Calculated properties

Calculations on Pd5ZnAl2 (Cmmm, No. 65) with DFT (PBEsol) yield a volume per atom of 14.1 Å^3/atom. Calculations on Pb3Sn3S2Te4 (P4mm, No. 99) with r2SCAN meta-GGA yield a reflectivity at 589 nm of 56.14 %, an index of refraction at 589 nm of 4.676, an absorption index k at 589 nm of 3.230, an index of refraction at 193 nm of 1.143 and an absorption index k at 193 nm of 1.587.